When Ag4CdSi2S7 (space group Cc) is calculated with DFT-r2SCAN, the avg. Bader vol. (Ag) is 21.4 Å3, the avg. Bader vol. (Cd) is 20.0 Å3, the avg. Bader vol. (Si) is 6.0 Å3 and the avg. Bader vol. (S) is 26.7 Å3.

We ran r2SCAN+rVV10 on La8SiAs5 (space group I-4) and found that its avg. Bader vol. (La) is 24.2 Å3, its avg. Bader vol. (Si) is 33.0 Å3 and its avg. Bader vol. (As) is 32.6 Å3.